SevenNet-0 (machine-learned potential) predicts that SnGeO<sub>4</sub> (space group Cmmm, No. 65) has a mean atomic volume of 11.1 A^3/atom.

PET-OMat-S (machine-learned potential) predicts that Mg on the Ag site in NaAgSc<sub>2</sub>Te<sub>2</sub>Se<sub>2</sub> (space group P4/mmm, No. 123) (1 in 4) has a substitution energy E<sub>sub</sub> of -1.69 eV.

rVV10 predicts that a sheet of B2CTe (space group R3m) (2 layers) has a density of states N(E) averaged over approximately E<sub>F</sub> ± 0.2 eV of 0.253 states/eV per atom.

r2SCAN meta-GGA gives Ti<sub>4</sub>PdPt<sub>3</sub>SnSi<sub>3</sub> (space group R3m, No. 160) a conduction-band effective mass of 0.65 m₀.

HSE06 hybrid DFT gives In<sub>2</sub>GaN<sub>3</sub> (space group P3m1, No. 156) (remark: doubtful) a calculated maximum gap around the Fermi energy of 0.954 eV.

DFT-LDA predicts that Mg<sub>5</sub>ZnS<sub>2</sub>Se<sub>3</sub>Te (space group Pm, No. 6) has a directional harmonic mean hole mass ⟨1/m<sub>h</sub>*⟩⁻¹ of 0.463 m₀.

HSE06@PBE predicts that the (100) surface of Cd2ZnTe3 (space group I-4m2) (9.1 Å film) has a calculated band gap E<sub>g</sub> of 2.09 eV.

DFT-LDA gives a neutral Ge-site vacancy (4-fold site) in Ge<sub>4</sub>N<sub>4</sub>OS (space group Cm, No. 8) (30-atom cell) a mean outward relaxation of the nearest neighbours around the defect of -0.005 Å and a maximum host-atom displacement of 0.246 Å.

MACE-MPA-0 (machine-learned potential) predicts that In2AlAs3 (space group I-4m2) has an E<sub>f</sub> of -0.31 eV atom⁻¹.

r2SCAN meta-GGA gives a freestanding sheet of MoWS<sub>2</sub>Te<sub>2</sub> (remark: doubtful) an ionization potential of 5.92 eV.

r2SCAN+D3(BJ) predicts that a neutral Cu-site vacancy in ThCu<sub>2</sub>Si<sub>2</sub> (space group I4/mmm, No. 139) (25-atom cell) has a density of states N(E) averaged over approximately E<sub>F</sub> ± 0.4 eV of 0.269 states/eV per atom.

non-SCC DFTB+LJ (tight binding) predicts that a freestanding sheet of 3R-MoS<sub>2</sub> (1 layer) has a calculated band gap E<sub>g</sub> of 1.92 eV.

r2SCAN meta-GGA gives a neutral N-site vacancy in rock-salt ScN (space group Fm-3m, No. 225) (32-atom cell, Sc-rich) a formation energy of -0.39 eV.

GGA-PBE gives cubic perovskite SrSnO<sub>3</sub> an a-axis lattice constant of 4.108 Å.

GGA-PBEsol predicts that W<sub>2</sub>Co<sub>2</sub>BP (space group Pmn2<sub>1</sub>, No. 31) has a mean atomic volume of 10.9 A^3/atom.

WC gives C54 TiGe<sub>2</sub> (space group Fddd, No. 70) a density of states N(E) averaged over approximately E<sub>F</sub> ± 0.2 eV of 0.366 states/eV per atom.